Computed values

Compound	Space group	Case	Method	Remark	Result
Ca2Ni2GaC(100) surface	Immm	8.0 Å film	r2SCAN+rVV10	-	DOS within ~0.2 eV of EF 0.686 states/eV per atom
B12SbP	R3m	-	PBEsol+D3	-	me* 0.34 m_0
CuSnSbSe3(010) surface	P2_1/m	4.0 Å film	HSE12s	-	electron affinity χ 4.15 eV
Zr3Ge2SiN8	Imm2	point defect V(N)⁰ (next to 1 Ge and 3 Zr), 28-atom cell	DFT-HSE06	doubtful	net spin magnetic moment per cell 0.498 μB; largest single-site spin moment (m_max) 0.104 μB